First-principles data

## tetragonal LaIr₂SnGe [P4/nmm]
DFT-r2SCAN results
formation energy from the elements: -0.80 eV atom⁻¹

## rhombohedral LiEu₄MgN₂ [R-3m]
DFT-r2SCAN results
formation energy from the elements: -0.66 eV atom⁻¹

## tetragonal CdFe₂S₄ [P-42₁m]
DFT-r2SCAN results
formation energy from the elements: -0.51 eV atom⁻¹

## tetragonal Pu₂RuCd [P4/mmm]
DFT-PBE results
formation energy from the elements: -0.12 eV atom⁻¹